Simulation summary

| Formula | Space group | Case | Functional | Remark | Result |
|---|---|---|---|---|---|
| Si | Fd-3m | cleavage through a sheet of interstitial H in the (111) plane, 15.61 H per nm² or 2 per primitive cell of the plane, neutral cell, cut between atomic planes 2.36 Å apart | r2SCAN meta-GGA | the guests by themselves already part the crystal; on a k-mesh that may miss the band edges | calculated band gap (rigidly separated, far apart) 1.05 eV |
| AlN | P6_3mc | ordered alloy with Fe substituting for 1 of 8 Al atoms, wurtzite, charge-neutral Al7FeN8 supercell, space group P3m1, (10-10)[-12-10] shear, other stress components relaxed | HSE06 on r2SCAN geometries | on a coarse k-mesh that may miss the band edges | band gap (from the highest filled to the lowest empty level, so zero if the guest adds carriers, at r2SCAN's highest stress) 2.43 eV |
| C | Fd-3m | under a constant hydrostatic pressure of 4 GPa, in shear on (111) along [11-2], other stresses relaxed, stress and strain counted from the hydrostatic state | r2SCAN meta-GGA | on a k-mesh that may miss the band edges | calculated band gap (at 17.5% shear strain) 0.46 eV; calculated band gap (at 21% shear strain) 0.00 eV; calculated band gap (at 24.5% shear strain) 0.00 eV; calculated band gap (at 28% shear strain) 0.00 eV; calculated band gap (at 31.5% shear strain) 0.00 eV; calculated band gap (at 33.2% shear strain) 0.00 eV |
| GaAs | F-43m | ordered alloy with Zn on 1 of 8 Ga sites, neutral Ga7ZnAs8 cell of symmetry F-43m, in shear on (111) along [11-2], other stresses relaxed | HSE06 on r2SCAN geometries | on a coarse k-mesh that may miss the band edges | band gap (from the highest filled to the lowest empty level, so zero if the guest adds carriers, at r2SCAN's highest stress) 0.00 eV |
| Ge | Fd-3m | one-dimensional strain normal to (111), laterally clamped | r2SCAN meta-GGA | on a coarse k-mesh that may miss the band edges | band gap (at r2SCAN's highest stress) 0.00 eV |